compound & symmetry & method & net spin moment [Bohr magnetons per atom] \\
\hline
CsTlO$_{2}$ & Pbca & r2SCAN meta-GGA & 0.00 \\